First-principles data

## ordered Hf0.5Ti0.5Nb4 (No. 65)
SOGGA results
N(E) within ~0.4 eV of E_F: 1.434 states/eV per atom
enthalpy of mixing ΔH_mix from the Fmmm end members TiNb4 and HfNb4: -1.644 meV/atom